Calculated properties

EAM (force field) gives WCo2Ni in I4/mmm, tetragonal (remark: doubtful: it relaxed to a cell whose proportions differ from the given one's by over 8%) an elastic stiffness constant C11 of 171.2 GPa, an elastic stiffness constant C12 of 285.8 GPa, an elastic stiffness constant C13 of 178.0 GPa, an elastic stiffness constant C33 of 264.6 GPa and an elastic stiffness constant C44 of 95.38 GPa.

HSE12s gives the LaHfAu2Ga2 (11-20) surface in P-6m2, hexagonal (8.9 Å slab) a vacuum work function of 4.24 eV.

DFT-r2SCAN predicts that a Sb atom occupying a Cu lattice site in rhombohedral perovskite LaCuO3 (1-in-8 replacement) has an electronic density of states near the Fermi level (within about 0.4 eV) of 0.266 states/eV per atom.

MACE-MPA-0 (machine-learned potential) predicts that Sb4SiSe2S6 in R3m has a highest zone-center phonon frequency of the computed cell of 354.3 cm⁻¹ and an energy relative to the composition-weighted average of Sb4SiSe8 and Sb4SiS8 in their F-43m forms of 3.469 meV/atom.